Calculated properties

crystal; symmetry; system; method; remark; result
clean Rh(111); -; "band of the in-plane vibration of H bonded to three Rh (the higher in wavenumber of 2 such; one mode per cell) at the reacting site before the step Cl* + H* → HCl (earlier: HCl dissociates at a bond to H), in-plane cell area of 1.0 nm²"; rev-vdW-DF2; not checked against measurements; infrared band strength per cell for out-of-plane polarisation 0.0 km/mol
TiSi2 thermal ALD using TiBr4 first, Si2Cl6 second and H2 third, on the Si/Ti-terminated C54-TiSi2(131) substrate (a < b < c); -; doses: 10 Pa for 2 s then 100 Pa for 10 s then 100 Pa for 10 s, with 5 s purges; a mean-field microkinetic model on rev-vdW-DF2 (worse than guessing on published processes); "this model missed its lab check; depends on steps whose barriers are unknown; no growth of TiSi2; that may be false, as this functional puts deposition too far uphill; not yet steady"; "net growth per cycle (GPC) of Si at 100 °C 0.00 atoms/nm²; net growth per cycle (GPC) of Ti at 100 °C 0.00 atoms/nm²"
zinc(II) oxide (ZnO); -; vacancy–sodium complex (Vac_O–Na_Zn), charge 0, spin 1/2, about Cs symmetry, nucleus: Zn with 3 O at 1.93 to 1.94 Å, with the most spin, mean of 2 alike; DD-PBE0 on HSE06 geometries; this charge is never the stable one; "zinc-67 nuclear quadrupole coupling constant (NQCC) 40.0 MHz; atomic spin population (Voronoi partitioning) 0.190 electrons"
carbon (C); #227; tin–magnesium complex (Sn_C–Mg_C), ground-state configuration in each charge state; hybrid DFT (HSE06); -; "formation energy change ΔE_form at the VBM for defect charge +1 and a -1.5% hydrostatic change in cell volume 982 meV; formation energy change ΔE_form at the VBM for defect charge +1 and a +1.5% hydrostatic change in cell volume -959 meV; change in defect formation energy at -2% biaxial strain in the (001) plane, most favorable orientation, charge state +1, Fermi level at the VBM 2386 meV; change in defect formation energy at +2% biaxial strain in the (001) plane, most favorable orientation, charge state +1, Fermi level at the VBM -2044 meV; strain-induced shift in formation energy for the lowest-energy defect orientation, uniaxial stress along [110], -1% strain, q = +1, EF = E_VBM 450 meV; strain-induced shift in formation energy for the lowest-energy defect orientation, uniaxial stress along [110], +1% strain, q = +1, EF = E_VBM -692 meV"
slab model of the orthorhombic Pca21 Hf0.5Zr0.5O2 (010) surface (free-standing, 6 cation layers); -; polar axis c, Hf and Zr in alternate planes, 2×1 cell, bare, doped with 1 Sr for Hf and 1 O vacancy per 53 Å² cell, dopants in the outermost cation layer; r2SCAN+rVV10; "this method missed its lab check; includes a lasting rearrangement of the host with the dopants in the middle; includes a rearrangement of a face with the dopants in the middle"; Sr segregation energy relative to the central layer of the film, negative for favorable segregation -1.309 eV per Sr
a shorted capacitor of polar (Pca21) Hf0.5Zr0.5O2 (001) between Ni(111) electrodes; -; 8 cation planes thick, ordered alloy, fcc Ni strained to fit the film, abrupt single-domain model, polarization counted from cubic fluorite, planes counted from the interface that the polarization points away from; r2SCAN+rVV10; not checked against measurements; "Fermi-level density of states of cation layer 7 0.0039 per eV per cation; Fermi-level density of states of cation layer 8 0.067 per eV per cation"
a-InGaZnO (In:Ga:Zn = 2:1:3); -; "O atom (bonded to 1 In and 2 Ga; 2.88 Å from the defect) at an O vacancy holding one H (charge +1; as H on metal; the missing O was bonded to 1 Ga and 3 Zn; nearest metals Zn at 1.8 Å, Zn at 2.0 Å, Zn at 2.3 Å, Ga at 2.9 Å and Zn at 3.4 Å)"; HSE06 on r2SCAN geometries; "such values missed their lab check; a learned potential made the glass"; ¹⁷O NMR quadrupolar coupling parameter C_Q 5.74 MHz
F-43m CdTe host with nitrogen incorporated at 6.25% of the tellurium lattice positions (9.0×10²⁰ cm⁻³); -; neutral dopants in a periodic supercell, lattice constants fixed at the undoped r2SCAN+rVV10 values, without SOC; TASK on r2SCAN geometries; not checked against measurements; EV − EF (undoped host with the same number of holes in jellium) 0.198 eV
pristine Si(100) in the p(2×2) buckled-dimer reconstruction after an uptake of 6.8 H atoms nm⁻²; -; recoil ejection of SiH from the surface, SiH group with 3 Si–Si bonds to the solid and its Si at 1.40 Å below the outermost atom, launched as a whole along the outward normal, 1.18 nm² surface cell, T = 0 K; DFT (r2SCAN); -; "mean d_Si-Si to the surface prior to the kick 2.38 angstrom; Si–H distance inside the group before the recoil kick 1.49 angstrom; net Bader charge on the group before the kick -0.01 e"
the reaction SiH2I2* → SiHI2* + H* on Ni/Si-terminated NiSi(111) precovered with 7.8 Ni per nm²; -; 1.16 nm² cell; harmonic transition-state theory on rev-vdW-DF2; "this method missed its lab check on clean surfaces' barriers; the surface itself rearranges; an adsorbate has partly split; an adsorbed state may be short-lived; it may split as it lands; the path may rise further; only an estimate, as no saddle converged; further bonds break past the saddle"; "base-10 logarithm of the forward reaction rate constant in s⁻¹ at 200 °C 10.9; base-10 logarithm of the forward reaction rate constant in s⁻¹ at 300 °C 11.3; base-10 logarithm of the forward reaction rate constant in s⁻¹ at 400 °C 11.6"
monoclinic (P21/c) ZrO2 with Sc on 6.25% of the cation sites and H on 3.12% of the anion sites; -; stress-free, one quasi-random Zr30Sc2O62H2 cell; DFT (r2SCAN); not checked against measurements; average ion-clamped dielectric constant ε∞ 4.83
an extra Rh atom in amorphous SiO2 with one OH group to six Si; -; charge +3, mean over cells' lowest sites; DFT (r2SCAN); the glass is a bond-switching model; "electrons lost by Rh according to Bader charge analysis 1.48 e; net magnetic moment (spin) 1.3 Bohr magnetons"
a-InGaZnO (In:Ga:Zn = 2:3:1); -; "O atom (bonded to 1 In and 2 Ga; 3.79 Å from the defect) at interstitial H (charge -1; as a hydroxyl; nearest metals Ga at 2.5 Å, In at 2.7 Å, In at 2.8 Å, In at 3.0 Å and Ga at 3.0 Å)"; HSE06 on r2SCAN geometries; "such values missed their lab check; a learned potential made the glass; it may ionize in a larger cell; metals trap two of the electrons, and in HSE06 such forms are almost never as stable as charge +1"; ¹⁷O NMR quadrupolar coupling parameter C_Q 3.79 MHz
ordered ZnSe0.25S0.75; #215; magnesium interstitial (Mg_i), chemically ordered alloy; DFT (r2SCAN); the guest may have taken a host atom's site; closest magnesium–sulfur distance, charge state 0 2.41 angstrom
a-InGaZnO (In:Ga:Zn = 10:1:1); -; "O atom (neighbours In at 2.04 Å (which has 5 O), In at 2.11 Å (5 O), In at 2.14 Å (5 O); 2.62 Å from the defect) at an O vacancy (charge +2; the missing O was bonded to 4 In; nearest metals In at 2.1 Å, In at 2.4 Å, In at 2.4 Å, In at 2.7 Å and In at 3.6 Å)"; DFT (r2SCAN); "not checked against measurements; a learned potential made the glass; without the cell's charged background, about 0.2 eV higher per unit of positive charge; with the core hole its sign may differ"; "initial-state oxygen 1s core-electron binding energy minus its mean value in the film without defects -0.16 eV; initial-state O 1s core-level binding energy shift relative to the same atom in the defect-free structure 0.51 eV"
α-Al2O3; R-3c; C on O's site next to interstitial H, net spin 0 μB at charge +1 and 1 μB at charge 0; hybrid DFT (HSE06); -; "generalized coordinate change ΔQ, charge states +1/0 3.72 amu^½ Å; largest atom displacement on changing charge state, +1/0 0.68 angstrom"
the aqueous cleavage of the Si-O bond of Si(OSiH3)3-OSiH3 (a cluster model of SiO2) by F⁻ with NH4⁺; -; 3 further explicit waters, etchant at 1 mol/L, its parts already together, associative path; LC-ωPBE-D3(BJ)/SMD//B3LYP-D4; this method missed its lab check; "Δ‡G at 25 °C (greatest increase from the reactants or any preceding local minimum) 83.0 kJ/mol; common logarithm of the transition-state theory (TST) rate per bond per second with 1 molar pre-associated etchant at 25 °C -1.8"
magnesium aluminum oxide (MgAl2O4); #227; spinel structure, uniaxial tension along [110], other stresses relaxed; DFT (r2SCAN); past the first instability in r2SCAN; "minimum acoustic wave modulus ρv_min² (17.5% strain in tension) 22.1 GPa; minimum acoustic wave modulus ρv_min² (27.5% strain in tension) -81.3 GPa"
B diffusion along the W Σ13(431)[-111] symmetric tilt GB (bcc); -; -; DFT (r2SCAN); this method missed its lab check; "interstitial B Em ∥ [-111] 0.95 eV; interstitial B Em ∥ [2-57] 3.20 eV"
second transition state in the aqueous cleavage of the Ge-F bond of Ge(OH)3-F by F⁻; -; "3 further explicit waters, etchant at 1 mol/L, associative path; at this point: Ge-F breaks"; ωB97M-V/SMD//B3LYP-D4; -; "Wiberg bond index (WBI) for the Ge-F bond to the departing group 0.09; IAO partial charge of the central Ge 1.80 e; IAO charge q(F) of the leaving atom -0.66 e"
amorphous oxide of In and Zn in the atomic ratio 1:1; -; "Zn atom (neighbours O at 1.82, 1.86 and 2.00 Å; nearest metal Zn at 2.81 Å; 2.62 Å from the defect) at an O vacancy (charge +2; the missing O was bonded to 1 In and 3 Zn; nearest metals In at 1.9 Å, Zn at 2.2 Å, Zn at 2.6 Å, Zn at 3.0 Å and Zn at 3.3 Å)"; r2SCAN ΔSCF; "not checked against measurements; a learned potential made the glass; includes a lasting rearrangement of the glass; without the cell's charged background, about 0.2 eV higher per unit of positive charge"; Zn 2p binding energy relative to the average for zinc in the defect-free film 0.60 eV
Co(CH2CHCH2)(CO)3* → Co(CH2CHCH)(CO)3* + H* on Co/Si-terminated CoSi(100) with 2.6 preadsorbed N(CH3)2 per nm²; -; in-plane cell area 1.56 nm²; harmonic transition-state theory on RPBE//rev-vdW-DF2; "an adsorbed state may be short-lived; may be too fast, as any rise to the separated fragments isn't counted; the reactant is unbound in this method, so this means little"; "base-10 logarithm of the forward reaction rate constant in s⁻¹ at 200 °C 10.4; base-10 logarithm of the forward reaction rate constant in s⁻¹ at 300 °C 11.0; base-10 logarithm of the forward reaction rate constant in s⁻¹ at 400 °C 11.4"
a-InGaZnO (In:Ga:Zn = 1:1:2); -; "Zn atom (bonded to 3 O and 1 H; to 4 O without the defect; 1.96 Å from the defect) at an O vacancy holding two H (charge +2; as one H on metal and a hydroxyl; the missing O was bonded to 1 Ga and 2 Zn; nearest metals Ga at 1.9 Å, Zn at 2.0 Å, Zn at 2.5 Å, Ga at 3.3 Å and Zn at 3.4 Å)"; HSE06 on r2SCAN geometries; "such values missed their lab check; a learned potential made the glass"; C_Q(⁶⁷Zn) 35.3 MHz
OH/NH-terminated β-Si3N4(0001) with 6.0 OH nm⁻² and 6.0 NH nm⁻²; -; "C atom (bonded to 3 H and C; 2.7 Å above the adsorbate-free surface's top heavy atom) of intact adsorbed GaEt3, at a coverage of 0.67/nm²"; r2SCAN ΔSCF on r2SCAN+rVV10 geometries; "its lab check passed, but had no case like this; the surface is metastable, as it has a lower form"; C 1s binding energy (referenced to the vacuum level of the adsorbate-free surface, calibrated to one measured line) 289.29 eV